Computed values

Within r2SCAN ΔSCF, the As(C) defect in cubic diamond (C) (charge +1, atom: C with 4 C at 1.52 to 1.56 Å, 2.6 Å from the defect) (remark: such values missed their lab check; one k-point can split like atoms by about 0.3 eV) is found to have a final-state term of the C 1s CLS (referenced to the defect-free bulk) of -0.02 eV.